Simulation summary

Crystal & Symmetry & System & Theory & Remark & Result \\
\hline
orthorhombic Ga$_3$InP$_3$As & Amm2, No. 38 & tin-on-gallium substitution (next to 1 As and 3 P), 1-in-12 replacement & DFT (PBEsol) & doubtful & substitutional energy 1.41 eV \\
triclinic SnIn$_2$S$_5$ & P1, No. 1 & - & DD-PBE0 & - & calculated maximum bandgap in the neighbourhood of the Fermi energy 2.995 eV; calculated electronic gap between occupied and empty levels 2.995 eV \\